Computed values

| Compound | Symmetry | Functional | Elastic constant C13 [GPa] | Elastic constant C33 [GPa] | Elastic constant C44 [GPa] | Poisson's ratio (Hill average) | Longitudinal speed of sound in a polycrystal [km/s] | Transverse speed of sound in a polycrystal [km/s] |
|---|---|---|---|---|---|---|---|---|
| IrCu | P-6m2 | PBEsol | 159.0 | 398.8 | 62.85 | 0.336 | 4.944 | 2.455 |